LiTb2Ni6Al7Si2 (space group Cmmm) was studied in r2SCAN meta-GGA, where its phonon-limited resistivity at 300 K equals 13.4 μΩ cm.